Computed values

Within r²SCAN, Mg at the (11-23)[1-100] symmetric tilt grain boundary in hcp Ru (substituting for Ru, 3.63 solute atoms per nm²) is found to have a shortest Mg-Ru distance of 2.65 Å, a Bader charge of the Mg solute of 1.59 e and an expansion normal to the boundary, relative to the clean one of 0.06 Å.